DFT results

With LDA, we obtain for Sr-doped, O-deficient tetragonal Hf0.5Zr0.5O2 (P42/nmc) with Sr on 3.12% of cation sites and compensating vacancies on 1.56% of O sites (+1% biaxial strain relative to the polar phase's (111) plane, lowest-energy orientation for this phase, one Zr16Hf15SrO63 SQS cell) (remark: the same calculation in r2SCAN+rVV10 missed its lab check) a film energy relative to the polar orthorhombic phase (Pca2_1) film of 21.3 meV per formula unit.
Calculations on polar orthorhombic (Pca21) ZrO2 with Ga on 6.25% of the cation sites and compensating vacancies on 1.56% of the O sites (clamped to the polar phase's (001) plane at +2% biaxial strain, in its own lowest orientation, one quasi-random Zr30Ga2O63 cell) with HSE06 on r²SCAN+rVV10 geometries (remark: not checked against measurements) yield a film energy relative to the polar orthorhombic phase (Pca2_1) film of -11.5 meV per formula unit.
With PBEsol, we obtain for polar orthorhombic (Pca21) Hf0.5Zr0.5O2 with Ba on 3.12% of the cation sites and compensating vacancies on 1.56% of the O sites (clamped to the polar phase's (111) plane at -3% biaxial strain, in its own lowest orientation, one quasi-random Zr16Hf15BaO63 cell) (remark: not checked against measurements) a film energy relative to the polar orthorhombic phase (Pca2_1) film of 0.0 meV per formula unit.
Calculations on antipolar orthorhombic Pbca ZrO2 with a cerium cation fraction of 12.5% (-2% biaxial strain relative to the polar phase's (001) plane, lowest-energy orientation for this phase, one Zr28Ce4O64 SQS cell) with HSE06 on r²SCAN+rVV10 geometries (remark: not checked against measurements) yield a film energy relative to the polar orthorhombic phase (Pca2_1) film of -22.6 meV per formula unit.
Calculations on La-doped, O-deficient tetragonal ZrO2 (P42/nmc) with La on 6.25% of cation sites and compensating vacancies on 1.56% of O sites (-2% biaxial strain relative to the polar phase's (001) plane, lowest-energy orientation for this phase, one Zr30La2O63 SQS cell) with r²SCAN+rVV10 (remark: this method missed its lab check) yield a film energy relative to the polar orthorhombic phase (Pca2_1) film of -5.1 meV per formula unit.
With PBEsol, we obtain for antipolar orthorhombic Pbca HfO2 with an yttrium cation fraction of 6.25% and a compensating oxygen-vacancy concentration of 1.56% of O sites (-3% biaxial strain relative to the polar phase's (001) plane, lowest-energy orientation for this phase, one Hf30Y2O63 SQS cell) (remark: not checked against measurements) a film energy relative to the polar orthorhombic phase (Pca2_1) film of -77.7 meV per formula unit.